With r²SCAN+rVV10, we obtain for the band of the bend of OH bonded to Si (mixed with the Si-O stretch of OH bonded to Si; the lower in wavenumber of 2 such; 3 modes per cell) at the reacting site before the step O-H* + Si(nPr)Cl3 → O-Si(nPr)Cl2* + HCl on (101)-oriented alpha-cristobalite SiO$_{2}$ with 4.9 Q3 Si-OH surface sites per nm² (lateral cell size 1.6 nm²) (remark: such values missed their lab check in r2SCAN+rVV10) a lowest harmonic frequency in the band of 901 cm^-1, a harmonic wave number of the uppermost mode in the band of 915 cm^-1, a vibrational wavenumber (harmonic, probing field normal to the surface) of 915 cm^-1 and a harmonic wavenumber for an electric field parallel to the surface of 909 cm^-1.

Calculations on the band of the scissor of NH2 bonded to Si (9 modes per cell) on (0001) surface of β-Si$_{3}$N$_{4}$ bearing 6.0 NH$_{2}$ and 6.0 NH per square nanometer (lateral cell size 1.5 nm²) with r²SCAN+rVV10 (remark: such values missed their lab check in r2SCAN+rVV10) yield a lowest harmonic frequency in the band of 1522 cm^-1, a harmonic wave number of the uppermost mode in the band of 1544 cm^-1, a vibrational wavenumber (harmonic, probing field normal to the surface) of 1544 cm^-1 and a harmonic wavenumber for an electric field parallel to the surface of 1522 cm^-1.

Calculations on the band of the bend of SiH bonded to three Si (2 modes per cell) at the reacting site after the step SiH3* → SiH* + H2(g) (at two bonded surface atoms (Ge-SiH3 and Ge-H)) on otherwise H-terminated Si(110) (lateral cell size 1.3 nm²) with r²SCAN+rVV10 (remark: the product may have lower forms) yield a lowest harmonic frequency in the band of 622 cm^-1 and a harmonic wave number of the uppermost mode in the band of 636 cm^-1.

With r²SCAN+rVV10, we obtain for the band of the bend of OH bonded to two Al (the lower in wavenumber of 2 such; 2 modes per cell) at the reacting site before the step O-H* + Hf(OMe)4 → O-Hf(OMe)3* + MeOH on hydroxylated α-Al$_{2}$O$_{3}$(0001) (15.3 bridging OH/nm²) (lateral cell size 1.4 nm²) (remark: such values missed their lab check in r2SCAN+rVV10; less sure, as it couples to atoms that were held) a lowest harmonic frequency in the band of 779 cm^-1 and a harmonic wave number of the uppermost mode in the band of 796 cm^-1.